LaCu2In2 in I4/mmm by r2SCAN meta-GGA → spectral extent of optical hyperbolicity 0.00 eV, average imaginary part of the interband relative permittivity (800–2500 nm) 28
FeNiPt2 in P4/mmm by r2SCAN meta-GGA → spectral extent of optical hyperbolicity 0.00 eV, average imaginary part of the interband relative permittivity (800–2500 nm) 34